Calculated properties

Bi4 cluster on defective freestanding 1L-MoS₂, with 1 of every 16 top-face S atoms missing, lowest heaped or upright form by r2SCAN+rVV10 => shortest Bi-Bi internuclear distance in the cluster 2.87 Å, shortest bond length to surface Mo 2.82 Å, sum of the Bader charges of the cluster atoms 0.72 e, net Hirshfeld spin moment of the cluster 0.0 μ_B, adhesion energy from a single-point free-cluster reference at the supported geometry (positive if bound) 3.56 eV
4-atom Bi cluster on bare CoSi₂(111), ending in a Si-Co-Si trilayer, lowest flat-lying form by r2SCAN+rVV10 => shortest Bi-Bi internuclear distance in the cluster 3.17 Å, shortest bond length to surface Co 2.67 Å, sum of the Bader charges of the cluster atoms 0.62 e, net Hirshfeld spin moment of the cluster 0.0 μ_B, adhesion energy from a single-point free-cluster reference at the supported geometry (positive if bound) 9.90 eV